Q: What does GGA-PBEsol give for tetragonal ordered K₀.₂Na₀.₈I [No. 139]?
A: The mean electron effective mass is 0.28 electron masses.

Q: What does r2SCAN+rVV10 give for orthorhombic Pb₃CdSSe₃ [No. 44]?
A: The mean electron effective mass is 0.42 electron masses.